Calculated properties

BaMg4GeSi2 (P4/mmm), neutral Ba vacancy, 32-atom cell by r2SCAN meta-GGA → average nearest-neighbor outward relaxation at the defect site -0.049 Å, displacement d_max of the most displaced host atom 0.118 Å
YIrBi (P31m), neutral Vac_Ir (next to 3 Bi and 6 Y), 27-atom simulation cell by r2SCAN meta-GGA → average nearest-neighbor outward relaxation at the defect site 0.035 Å, displacement d_max of the most displaced host atom 0.144 Å
LaRhAl11 (P-1), neutral Vac_Al (next to 9 Al, 2 La and 1 Rh), 26-atom simulation cell by r2SCAN meta-GGA → average nearest-neighbor outward relaxation at the defect site -0.034 Å, displacement d_max of the most displaced host atom 0.199 Å
K3GeSe3 (C2/m), neutral Vac_Ge, 28-atom simulation cell by r2SCAN meta-GGA → average nearest-neighbor outward relaxation at the defect site -0.197 Å, displacement d_max of the most displaced host atom 0.854 Å
Si3Ge2Sn (Pm), neutral Sn_Si (site 3 of 6), 24-atom simulation cell by r2SCAN meta-GGA → average nearest-neighbor outward relaxation at the defect site 0.141 Å, displacement d_max of the most displaced host atom 0.156 Å
Zr2WMoC4 (P2/m), neutral Zr vacancy (site 1 of 2), 32-atom cell by r2SCAN meta-GGA → average nearest-neighbor outward relaxation at the defect site 0.023 Å, displacement d_max of the most displaced host atom 0.173 Å
RbAmCO5 (P6_3/mmc), neutral Vac_C, 48-atom simulation cell by DFT (PBEsol) → average nearest-neighbor outward relaxation at the defect site 0.398 Å, displacement d_max of the most displaced host atom 0.668 Å
ordered Ta1.5Nb1.5WC2 (P3m1), neutral Vac_Ta (site 2 of 3), 48-atom simulation cell by r2SCAN meta-GGA → average nearest-neighbor outward relaxation at the defect site 0.003 Å, displacement d_max of the most displaced host atom 0.099 Å
Mg14CuAl (P-6m2), neutral Mg vacancy (next to 2 Al and 10 Mg), 48-atom cell by r2SCAN meta-GGA → average nearest-neighbor outward relaxation at the defect site -0.037 Å, displacement d_max of the most displaced host atom 0.111 Å
Co2PtPdSi2 (P4mm), neutral Pd_Si (next to 4 Co, 4 Pd and 1 Pt), 24-atom simulation cell by DFT (PBEsol) → average nearest-neighbor outward relaxation at the defect site 0.098 Å, displacement d_max of the most displaced host atom 0.335 Å
Y8CGe3Te4 (R-3m), neutral Te vacancy (site 1 of 2), 32-atom cell by r2SCAN meta-GGA → average nearest-neighbor outward relaxation at the defect site 0.224 Å, displacement d_max of the most displaced host atom 0.225 Å
Ta5Nb2MoC8 (C2/m), neutral Vac_C (next to 2 Nb and 4 Ta), 32-atom simulation cell by r2SCAN meta-GGA → average nearest-neighbor outward relaxation at the defect site 0.043 Å, displacement d_max of the most displaced host atom 0.117 Å
ordered Sn0.6Ge0.4 (I-4m2), neutral Ge_Sn (site 2 of 3), 30-atom simulation cell by r2SCAN meta-GGA → average nearest-neighbor outward relaxation at the defect site -0.132 Å, displacement d_max of the most displaced host atom 0.140 Å
In2Ga2AlAs5 (I-4m2), neutral Ga vacancy, 30-atom cell by r2SCAN meta-GGA → average nearest-neighbor outward relaxation at the defect site -0.159 Å, displacement d_max of the most displaced host atom 0.268 Å
SrRh2Zn2 (I4/mmm), neutral Zn_Rh (4-fold site), 30-atom simulation cell by r2SCAN meta-GGA → average nearest-neighbor outward relaxation at the defect site 0.052 Å, displacement d_max of the most displaced host atom 0.162 Å
TiRhCuSn (F-43m), neutral Vac_Cu, 32-atom simulation cell by r2SCAN meta-GGA → average nearest-neighbor outward relaxation at the defect site -0.059 Å, displacement d_max of the most displaced host atom 0.066 Å
Mg2Cd4ZnSe7 (R3m), neutral Vac_Cd (site 3 of 4), 42-atom simulation cell by r2SCAN meta-GGA → average nearest-neighbor outward relaxation at the defect site -0.173 Å, displacement d_max of the most displaced host atom 0.234 Å
Nb2W3Mo2 (R-3m), neutral W_Nb, 28-atom simulation cell by r2SCAN meta-GGA → average nearest-neighbor outward relaxation at the defect site -0.012 Å, displacement d_max of the most displaced host atom 0.021 Å
CoNi3Cu4 (P4mm), neutral Co vacancy, 32-atom cell by r2SCAN meta-GGA → average nearest-neighbor outward relaxation at the defect site -0.029 Å, displacement d_max of the most displaced host atom 0.056 Å
rock salt NaH, neutral Vac_Na, 54-atom simulation cell by r2SCAN meta-GGA → average nearest-neighbor outward relaxation at the defect site 0.172 Å, displacement d_max of the most displaced host atom 0.172 Å
Ba4Zn4N (I4/mmm), neutral N vacancy, 36-atom cell by r2SCAN meta-GGA → average nearest-neighbor outward relaxation at the defect site -0.098 Å, displacement d_max of the most displaced host atom 0.098 Å
HfTi2VO8 (Cm), neutral Va_Ti (6-fold site), 36-atom simulation cell by HSE06 hybrid DFT → average nearest-neighbor outward relaxation at the defect site 0.225 Å, displacement d_max of the most displaced host atom 0.888 Å
CsKZnSn (P2_1/m), neutral Sn_Zn, 32-atom simulation cell by r2SCAN meta-GGA → average nearest-neighbor outward relaxation at the defect site 0.226 Å, displacement d_max of the most displaced host atom 0.249 Å
Sc5N4 (R-3m), neutral Sc vacancy (site 1 of 3), 36-atom cell by r2SCAN meta-GGA → average nearest-neighbor outward relaxation at the defect site 0.126 Å, displacement d_max of the most displaced host atom 0.128 Å